Simulation summary

ZrI2 (#160) was studied in derived from diffusion Monte Carlo on cohesion (with LDA's fixed nodes, against r2SCAN+rVV10), where its lowering of the cohesive energy by diffusion Monte Carlo equals 0.02 eV per atom.
RbClF2 (#123) was studied in derived from diffusion Monte Carlo on cohesion (with LDA's fixed nodes, against r2SCAN+rVV10), where its lowering of the cohesive energy by diffusion Monte Carlo equals 0.17 eV per atom.
Within derived from diffusion Monte Carlo on cohesion (with LDA's fixed nodes, against r2SCAN), BaMgBeP2 (#156) is found to have a lowering of the cohesive energy by diffusion Monte Carlo of 0.20 eV per atom.
Within derived from diffusion Monte Carlo on cohesion (with LDA's fixed nodes, against r2SCAN), Be2SeS (#115) is found to have a lowering of the cohesive energy by diffusion Monte Carlo of 0.17 eV per atom.